{"formula": "InAl4P3As2", "sg": "R3m", "case": "+0.8% biaxial strain in the (0001) plane", "xc": "PBE", "lattice strain perpendicular to the (0001) planes [%]": -0.401}
{"formula": "ZrTa4C5", "sg": "R-3m", "case": "-2% biaxial strain in the (0001) plane", "xc": "PBE", "lattice strain perpendicular to the (0001) planes [%]": 1.414}
{"formula": "Ga3AlO6", "sg": "R3", "case": "-3% biaxial strain in the (0001) plane", "xc": "PBE", "lattice strain perpendicular to the (0001) planes [%]": 2.029}
{"formula": "Co4Al3Si", "sg": "R3", "case": "+0.8% biaxial strain in the (0001) plane", "xc": "PBE", "lattice strain perpendicular to the (0001) planes [%]": -0.514}
{"formula": "KCu4As2", "sg": "R-3m", "case": "+1.5% biaxial strain in the (0001) plane", "xc": "PBE", "lattice strain perpendicular to the (0001) planes [%]": -0.805}
{"formula": "Cu2CdSnO4", "sg": "P-3m1", "case": "-0.75% biaxial strain in the (0001) plane", "xc": "PBEsol", "lattice strain perpendicular to the (0001) planes [%]": 0.570}
{"formula": "Ge3Si3N8", "sg": "R3", "case": "+2.25% biaxial strain in the (0001) plane", "xc": "PBE", "lattice strain perpendicular to the (0001) planes [%]": -0.972}
{"formula": "LiNbO3-type MgSiO3", "case": "-1.2% biaxial strain in the (0001) plane", "xc": "PBE", "lattice strain perpendicular to the (0001) planes [%]": 0.674}
{"formula": "InGaO3", "sg": "P63/mmc", "case": "+0.8% biaxial strain in the (0001) plane", "xc": "PBE", "lattice strain perpendicular to the (0001) planes [%]": -0.758}
{"formula": "NiAs-type NiTe", "case": "-0.5% biaxial strain in the (0001) plane", "xc": "PBEsol", "lattice strain perpendicular to the (0001) planes [%]": 0.474}
{"formula": "ZrBr", "sg": "R-3m", "case": "+0.8% biaxial strain in the (0001) plane", "xc": "PBE+D3(BJ)", "lattice strain perpendicular to the (0001) planes [%]": -0.372}
{"formula": "Ga5Al3Se8", "sg": "P3m1", "case": "-2% biaxial strain in the (0001) plane", "xc": "r2SCAN+D3(BJ)", "lattice strain perpendicular to the (0001) planes [%]": 1.065}
{"formula": "Sc2Ge2Te5", "sg": "P-3m1", "case": "+1.6% biaxial strain in the (0001) plane", "xc": "rev-vdW-DF2", "lattice strain perpendicular to the (0001) planes [%]": -1.150}
{"formula": "TaWSe4", "sg": "P-6m2", "case": "+0.5% biaxial strain in the (0001) plane", "xc": "PBE+D3(BJ)", "lattice strain perpendicular to the (0001) planes [%]": -0.320}
{"formula": "MoWS2Te2", "sg": "P-6m2", "case": "-0.75% biaxial strain in the (0001) plane", "xc": "PBE+D3(BJ)", "lattice strain perpendicular to the (0001) planes [%]": 0.281}
{"formula": "HfZrSe4", "sg": "R-3m", "case": "-3% biaxial strain in the (0001) plane", "xc": "PBEsol", "lattice strain perpendicular to the (0001) planes [%]": 4.658}